Computed values

neutral Sc atom interacting with a neutral Ba atom in vacuum, pair energy minus the sum of the isolated-atom energies, lowest state found
functional: scalar-relativistic PBE0
remark: not checked against measurements
interaction energy (0.6 Å apart): 1066.5 eV
interaction energy (0.7 Å apart): 634.6 eV
interaction energy (0.8 Å apart): 405.2 eV
interaction energy (0.9 Å apart): 271.0 eV
interaction energy (1 Å apart): 183.1 eV
interaction energy (1.1 Å apart): 122.4 eV

hydrogen-passivated Si<sub>0.5</sub>Ge<sub>0.5</sub>(100)-(2×1) surface with a single H on every dimer atom, reaction Ge-H* + Ge2H6 → Ge-GeH3* + GeH4, A = 1.22 nm² per cell
functional: rev-vdW-DF2//r2SCAN+rVV10
remark: not checked against measurements; one random arrangement of the alloy
reaction energy (from the separated reactants to the adsorbed products): -0.46 eV
reaction energy (from the separated reactants to the separated products): -0.30 eV
desorption energy of the gaseous product: 0.16 eV

the transition state of the gas-phase reaction H2O + Si(OH)3(Si(OH)3) → SiH(OH)3 + Si(OH)4, singlet path; second reactant: a molecular model of an oxygen vacancy, which is an Si-Si bond; surface modeled: silica
functional: ωB97X-D3(BJ)
magnitude of the imaginary frequency: 305 cm-1
total Hirshfeld charge on the first reactant's atoms: 0.25 e

the gas-phase reaction Hf(CH3)2Cp2 + SiCl(OSiH3)3 → Hf(CH3)Cp2Cl + Si(CH3)(OSiH3)3, second reactant: a molecular model of a chloride; surface modeled: silica
functional: ωB97X-D3(BJ)
activation entropy at 298 K and 1 bar (from separated reactants, singlet path): -248.9 J/(mol K)
zero-point contribution to the activation enthalpy (from separated reactants, singlet path): 11.3 kJ/mol

ThSi2-type yttrium disilicide (I4<sub>1</sub>/amd, #141), r²SCAN geometry
functional: LAK
product ρλ of resistivity and mean free path (constant mean free path, along a): 14.3 ×10⁻¹⁶ Ω m²
product ρλ of resistivity and mean free path (constant mean free path, along c): 10.2 ×10⁻¹⁶ Ω m²
product ρλ of resistivity and mean free path (constant mean free path, from the conductivity's mean over directions): 12.6 ×10⁻¹⁶ Ω m²

amorphous SiO<sub>2</sub> film surface with an areal OH density of 4.1/nm², reaction O-H* + AlMe3 → O-AlMe2* + CH4 (AlMe3 = trimethylaluminium) at a full inhibitor layer of acetic acid (bound by AcOH + OH* → C2H3O2* + H2O; 3.4 per nm²), less one molecule per cell,, supercell area 1.45 nm², p<sub>gas</sub> = 10 Pa
functional: transition-state theory on optB88-vdW//r2SCAN+rVV10
remark: not checked against measurements; one patch of a glass that a learned potential made; the slab has a lower form; with estimated vibrations
Arrhenius activation energy of the reaction from the adsorbed state (250 °C): 0.60 eV
log10 of the rate constant of the reaction from the adsorbed state in s⁻¹ (250 °C): 7.3
log10 of the reverse rate constant in s⁻¹ (250 °C): -6.2
Arrhenius activation energy of desorption of the gaseous product (250 °C): 0.08 eV
log10 of the rate constant of desorption of the gaseous product in s⁻¹ (250 °C): 12.1
log10 of the reaction probability per collision (250 °C): -0.7

SnCl<sub>4</sub>⁻ formation from gaseous SnCl<sub>4</sub>(OH<sub>2</sub>) by electron-induced dipolar dissociation with loss of H<sub>2</sub>O⁺
functional: ωB97M-V//ωB97X-D3(BJ)
remark: not checked against measurements
thermochemical threshold energy at 0 K: 10.33 eV

Si(100)-(2×1) with every dimer capped by one OH and one H, the OH groups aligned on one side of the row, C atom (in C4H8O; bonded to 3 H and C) of reacted butanal (inserted into a surface Si-Si bond), coverage = 0.85/nm2
functional: r2SCAN+rVV10
remark: other products may be lower
bond length C-H: 1.09 Å
bond length C-C: 1.52 Å
height above the adsorbate-free surface's top heavy atom: 2.6 Å

W (110), bare, reaction SiH3(NiPr2) → SiH2(NiPr2)* + H* (SiH3(NiPr2) = (diisopropylamino)silane) at a full inhibitor layer of butanethiol (bound by BuSH → C4H9* + S* + ½ H2; 2.7 per nm²), supercell area 1.48 nm², p<sub>gas</sub> = 10 Pa
functional: transition-state theory on rev-vdW-DF2//r2SCAN+rVV10
remark: not checked against measurements; a higher saddle may lie on the way; the inhibitors move aside, over an unknown barrier; with estimated vibrations
log10 of the net rate per site in s⁻¹, ignoring competing reactions (150 °C): 4.3
log10 of the net rate per site in s⁻¹, ignoring competing reactions (250 °C): 4.3
log10 of the net rate per site in s⁻¹, ignoring competing reactions (350 °C): 4.3

CO adsorbed on amorphous Si<sub>3</sub>N<sub>4</sub> (NH<sub>2</sub>: 4.3 nm⁻², NH: 4.3 nm⁻²), associative (non-dissociative) adsorption at 0.86 nm⁻²
functional: r2SCAN+rVV10
remark: one small patch, and a learned potential made the glass; the surface is metastable, as it has a lower form; at best metastable, as a reacted form is lower in r2SCAN+rVV10
deformation energy of the surface: 0.01 eV
deformation energy of the adsorbate: 0.00 eV
interaction energy of the deformed adsorbate and surface: -0.26 eV
nonlocal dispersion term of the adsorption energy: -0.13 eV
zero-point energy change on adsorption: 0.03 eV
highest harmonic wavenumber of the adsorbate: 2166 cm-1

a-InGaZnO<sub>4</sub> at a low density of 4.75 g/cm³, Ga atom (bonded to 4 O at 1.82 to 1.87 Å) (the higher in coupling of 2 such), quenched structure 3, no defects
functional: HSE06 on r2SCAN geometries
remark: such values missed their lab check; a learned potential made the glass
quadrupole coupling C_Q of ⁷¹Ga: 9.8 MHz

H-covered 2×2 GaP(001) surface, reaction Zn(CH3)2(g) + H* → ZnCH3* + CH4(g) (exchange with a surface group; the molecule's C atom bonds to the surface group's H atom, and the rest of the molecule stays on the surface) at a surface P atom, one H per dimer, 1.18 nm² cell
functional: r2SCAN+rVV10
remark: not checked against measurements
activation barrier (from the adsorbed state): 0.93 eV
transition-state energy (relative to the separated reactants): 0.39 eV
reverse barrier (from the adsorbed products): 1.71 eV
overall barrier (largest rise from any state to a later one, desorption included): 0.93 eV

formation of MoH(SiH3)(CO)5 from Mo(CO)5 and SiH4 by gas-phase oxidative addition
functional: transition-state theory with Eckart tunneling on PBE0-D3(BJ)//ωB97X-D3(BJ)
remark: the same calculation in ωB97M-V missed its lab check on rates; a far lower saddle may exist; may be far slower at low pressure
log10 of the rate constant in cm³ molecule⁻¹ s⁻¹ (100 °C, high-pressure limit): -16.7
log10 of the rate constant in cm³ molecule⁻¹ s⁻¹ (200 °C, high-pressure limit): -15.8
log10 of the rate constant in cm³ molecule⁻¹ s⁻¹ (300 °C, high-pressure limit): -15.2
log10 of the rate constant in cm³ molecule⁻¹ s⁻¹ (400 °C, high-pressure limit): -14.7

antipolar Pbca-ZrO<sub>2</sub> with 6.25% of the host cations replaced by gadolinium and 1.56% of the oxygen sites left vacant to compensate, coherent with the (111) plane of the polar phase at 0% biaxial strain, in its own most stable orientation, one SQS supercell (Zr<sub>30</sub>Gd<sub>2</sub>O<sub>63</sub>)
functional: PBEsol
remark: not checked against measurements
energy relative to the polar Pca21 film: -5.3 meV per formula unit

polar orthorhombic Hf<sub>0.5</sub>Zr<sub>0.5</sub>O<sub>2</sub> with Si substituting for 6.25% of the cations, (111)-oriented film at 0% biaxial strain, single Hf<sub>15</sub>Zr<sub>15</sub>Si<sub>2</sub>O<sub>64</sub> special quasirandom structure
functional: r2SCAN+rVV10
mean Bader charge of Si: 3.30 e
mean Bader charge of Hf: 2.73 e
mean Bader charge of Zr: 2.69 e
mean Bader charge of O: -1.37 e

F_O defect in a-Ga-Zn-O (Ga/Zn = 1/1), O site with d(O–Ga) = 1.91 Å and d(O–Zn) = 1.98, 2.00, 2.02 Å in the defect-free cell, ε<sub>F</sub> at CBM, μ = ½E(F<sub>2</sub>) and ½E(O<sub>2</sub>)
functional: HISS
remark: a learned potential made the glass; not checked against measurements; one site in one model
formation energy (charge +1): -0.28 eV
formation energy (charge -1): 0.71 eV

neutral Fe atom interacting with a neutral Pd atom in vacuum, lowest state found, head-on (180° c.m. scattering), c.m. energies
functional: scalar-relativistic ωB97M-V
remark: not checked against measurements
distance of closest approach (at 1 eV): 1.804 Å
distance of closest approach (at 3 eV): 1.701 Å
distance of closest approach (at 10 eV): 1.519 Å
distance of closest approach (at 30 eV): 1.294 Å
distance of closest approach (at 100 eV): 1.033 Å
distance of closest approach (at 300 eV): 0.811 Å

atomic H adsorbed on bare WC(0001), ending in W, adsorbate loading of 1.14 per nm²
functional: rev-vdW-DF2
remark: the same calculation in r2SCAN+rVV10 missed its lab check
adsorption energy (negative if bound): -3.46 eV
adsorption energy (against half a free H2 molecule): -1.03 eV

neutral Li atom interacting with a neutral Tl atom in vacuum, most stable electronic state found
functional: scalar-relativistic r2SCAN
energy of the next electron configuration found above the lowest (0.125 Å apart): 0.82 eV
energy of the next electron configuration found above the lowest (1.2 Å apart): 1 eV
energy of the next electron configuration found above the lowest (1.3 Å apart): 0.98 eV
energy of the next electron configuration found above the lowest (1.4 Å apart): 0.89 eV
energy of the next electron configuration found above the lowest (1.5 Å apart): 0.75 eV
energy of the next electron configuration found above the lowest (1.6 Å apart): 0.58 eV

wurtzite gallium nitride, Cr<sub>Ga</sub>, N↑ − N↓ equivalent to 2 μB at q = +1 and 3 μB at q = 0
functional: r2SCAN + one-dimensional multiphonon theory with HSE06 coupling
remark: such values missed their lab check badly, and real capture can be far faster
direct multiphonon capture cross-section at 300 K (hole capture at charge 0): 1.5e-19 cm²

bcc-W(110)/fcc-Cu(111) interface at an interfacial C coverage of 7 atoms nm⁻², stack given from the bottom upwards, 14:18 matched surface cells, coherency strain up to 1.3%, azimuthal misorientation 6° between successive crystals' close-packed rows
functional: PBEsol
remark: the same calculation in r2SCAN missed its lab check; an idealized interface; a lower structure may exist
work of separation (at the weakest cut): 3.06 J/m²

additional aluminum atom in the amorphous Hf<sub>41</sub>Si<sub>11</sub>N<sub>48</sub> matrix, initially placed in the largest voids and relaxed, averaged over sites
functional: PBEsol on r2SCAN geometries
remark: not checked against measurements; a learned potential made the glass
solution energy (against bulk Al): 0.26 eV

zinc-blende InP (F-43m), Si on In's site, charge +1, no free-carrier scattering, 1e20 defects/cm³
functional: HSE06 (partly with r2SCAN force constants) + T-matrix and Boltzmann transport
remark: the same calculation in r2SCAN missed its lab check on dopants that give free carriers; the defect's scattering is probably a little low
mean phonon-defect scattering rate from the force-constant change alone (0.5 THz): 0.012 ns⁻¹
mean phonon-defect scattering rate from the force-constant change alone (1 THz): 0.27 ns⁻¹
mean phonon-defect scattering rate from the force-constant change alone (1.5 THz): 3.5 ns⁻¹
mean phonon-defect scattering rate from the force-constant change alone (2 THz): 20 ns⁻¹
mean phonon-defect scattering rate from the force-constant change alone (3 THz): 60 ns⁻¹

hydroxylated alpha-Al<sub>2</sub>O<sub>3</sub> (0001) surface with 15.3 bridging OH groups per square nanometre, reaction O-H* + O-ZrCl3* → (O)2ZrCl2* + HCl (later ligand exchange; following O-H* + ZrCl4 → O-ZrCl3* + HCl; the grafted Zr is bonded to one O and two OH of the surface), A = 1.37 nm² per surface cell
functional: rev-vdW-DF2//r2SCAN+rVV10
remark: not checked against measurements; other bonds change too
reaction energy (to the separated products): 1.87 eV
reaction energy (to the adsorbed products, before desorption): 1.13 eV
desorption energy of the gaseous product: 0.73 eV

3-layer stack of α-In2Se3 (fourfold side down) in AbBcA BaAcB AbBcA stacking, bottom-up stacking notation, uppercase anions
functional: rev-vdW-DF2
remark: not checked against measurements; rough, as the gap is nearly or fully closed
mean electrostatic potential at layer 2's atoms minus layer 1's (from the bottom): -641.1 mV
mean electrostatic potential at layer 3's atoms minus layer 2's (from the bottom): -598.3 mV

Nb-substituted InGaZnO<sub>4</sub> (R3m, 11.1% of the Zn sublattice, 1.4×10²¹ cm⁻³), Ga and Zn ordered into separate layers, periodic impurities in the neutral charge state, lattice vectors from r2SCAN before doping, SOC off
functional: TASK on r2SCAN geometries
remark: not checked against measurements
dopant scattering potential for electrons (rms matrix element times cell volume, between states 0.73 Å⁻¹ apart and 1.51 eV from the band edge): 17 eV Å³

the second intermediate in the aqueous cleavage of the Si-N bond of Si(NH2)2F-NHSiH3 (a cluster model of silicon nitride) by water (helped by F⁻), 3 further explicit waters, etchant at 1 mol/L, associative path; at this point: adduct
functional: B3LYP-D4/C-PCM
Si-N distance (bond to the leaving group): 1.741 Å
Si-O distance (new bond): 1.663 Å
angle between the new bond and the bond to the leaving group: 120 degrees

Cu (111), bare, reaction [C6H13S]* + HfCl4 → Cl* + [C6H13S]HfCl3 at a full inhibitor layer of hexanethiol (bound by HexSH → C6H13S* + ½ H2; 6.1 per nm²), less one molecule per cell,, supercell area 1.48 nm², p<sub>gas</sub> = 10 Pa
functional: transition-state theory on rev-vdW-DF2//r2SCAN+rVV10
remark: not checked against measurements; from a constrained structure, not a true saddle; the products lie above the transition state; the top may be a constrained point on the way into the layer; with estimated vibrations
log10 of the net rate per site in s⁻¹, ignoring competing reactions (150 °C): -12.1
log10 of the net rate per site in s⁻¹, ignoring competing reactions (250 °C): -9.9
log10 of the net rate per site in s⁻¹, ignoring competing reactions (350 °C): -8.4

HfF4 adsorbed on Co(0001), with a full layer of H in fcc hollows, coverage 1.19 per nm², intact
functional: r2SCAN+rVV10
remark: not checked against measurements
adsorption energy (negative if bound): -0.42 eV

glassy SrTiO<sub>3</sub>, reaction Ti-O + H2O → Ti-OH + H-O of one molecule with one Ti-O bond, one reaction site chosen for a low transition state: 1.76 Å bond, attacked Ti 5-fold coordinated by O, leaving O linked to 1 Ti and 2 Sr, making angles of 96° and 141° with the bond
functional: PBE0-D3(BJ) on r2SCAN+rVV10 geometries
remark: not checked against measurements; a learned potential made the glass; other bonds change too; the search is unsure in glasses with a metal
energy of the molecule beside the bond before it reacts (relative to the free gas and the empty glass): -0.55 eV

HCN(a) → CN(a) + H(a) on the Al-terminated (110) face of Al<sub>3</sub>Ta
functional: harmonic transition-state theory on RPBE//rev-vdW-DF2
log10 of the forward rate constant in s⁻¹ (200 °C): 3.2
log10 of the forward rate constant in s⁻¹ (300 °C): 5.0
log10 of the forward rate constant in s⁻¹ (400 °C): 6.3
log10 of the backward rate constant in s⁻¹ (300 °C, per site at unit coverages): 7.2
log10 of the reaction probability per collision from the gas (300 °C): -7.3

HfB<sub>2</sub> (hafnium diboride) (P6/mmm, #191), vacancy-assisted Ru migration, replacing hafnium, with a hafnium-site vacancy as its partner
functional: RPBE on r2SCAN geometries
remark: the same calculation in r2SCAN missed its lab check; may not be converged with the cell's size; a lower path may be missing
activation energy of diffusion at a fixed vacancy concentration: 4.63 eV